[HSE06 ΔSCF on r2SCAN+rVV10 geometries] pristine (010) facet of β-phase Ga₂O₃, surface Ga atom (bonded to 3 O, and to Cl of the adsorbate; level with the adsorbate-free surface's top heavy atom) beside reacted BCl3 (split into BCl2 (on Ga and O) and Cl (on Ga)), coverage 0.73 per nm² (remark: its lab check passed, but had no case like this; the surface is metastable, as it has a lower form; other products may be lower): Ga 2p3/2 chemical shift referenced to the substrate's own Ga 2p3/2 line = 1.09 eV